{"formula": "Fe–Ni–B glass (81 at.% Fe, 7 at.% Ni and 12 at.% B)", "xc": "r²SCAN", "remark": "a learned potential made the glass", "Young's modulus [GPa]": 135.995}